r2SCAN+U predicts that MnCrCl4 [P21212] has a formation energy from the elements of -1.47 eV/atom.

r2SCAN+U+rVV10 gives molysite (FeCl3) [R-3] a calculated Eg of 2.17 eV.

GGA-PBE predicts that trigonal CsAgCu2Se2 [P-31m] has a crystal density of 4.41 g cm⁻³, a decomposition energy ΔEd (compound minus competing phases) of 5 meV atom⁻¹ and a cohesive energy of 3.06 eV/atom.

r2SCAN meta-GGA gives orthorhombic YNiGa [Pnma] a net magnetization of 0.00 Bohr magnetons per atom.

r2SCAN+U gives monoclinic Li7Ni2Cl11 [C2/m] (remark: the magnetic order is undecided) a largest site-resolved magnetic moment of 1.68 μ_B, a magnetization of 0.12 T and an energy advantage of parallel spin alignment over the best alternative arrangement of 0.0 meV per magnetic atom.

r2SCAN meta-GGA gives tetragonal RbIF4 [I4/mcm] a crystal density of 3.79 g cm⁻³, a decomposition energy ΔEd (compound minus competing phases) of -1 meV atom⁻¹ and a cohesive energy of 2.96 eV/atom.

r2SCAN+rVV10 predicts that trigonal Bi2UO6 [P-3m1] has a formation energy from the elements of -2.23 eV/atom.

r2SCAN meta-GGA predicts that monoclinic Lu2MgTiO6 [P2_1/c] has a formation energy from the elements of -3.50 eV/atom.